Computed values

According to DFT-r2SCAN, a (100)-oriented orthorhombic Ag2HgSiO4 surface [Fmm2] has a surface energy σ of 0.48 J/m^2.
According to PBEsol, at 300 K with vibrations, CuAlTe2 [I-42d] has a V(300 K) from PBEsol including phonons of 27.05 A^3/atom.
At the DFT-r2SCAN level, monoclinic Zn2Ge2AsP3 [C2] shows a density of 4.49 g/cm^3, a ΔE vs. competing phases of 3 meV atom⁻¹ and a crystal binding energy relative to isolated atoms of 3.23 eV per atom.
At the DFT-PBEsol level, rhombohedral HfZrN2 [R-3m] shows a volume of 11.6 A^3/atom.